Calculated properties

- Sc$_2$MnPt$_9$ [I4/mmm]: PET-OMat-S (machine-learned potential) (remark: not the ground state) mean atomic volume 15.7 Å³ per atom
- Mg$_2$Ni$_3$O$_8$ [C2/m]: PBEsol mean atomic volume 9.7 Å³ per atom
- PbSnZnSe3 [P3m1]: PBEsol mean atomic volume 30.6 Å³ per atom
- BiTlF$_6$ [Fm$\bar{3}$m], uniaxial strain ε = -2.4% along [001]: PBEsol mean atomic volume 21.0 Å³ per atom